First-principles data

| crystal | symmetry | system | functional | surface energy σ [J/m2] |
|---|---|---|---|---|
| orthorhombic Ti3HfN2 (010) surface | Amm2, #38 | 7.0 Å film | PET-MAD-S 1.6 (machine-learned potential) | 2.35 |
| tetragonal AlCo2Fe3 (110) surface | P4/mmm, #123 | 3.9 Å film | EAM (force field) | 1.63 |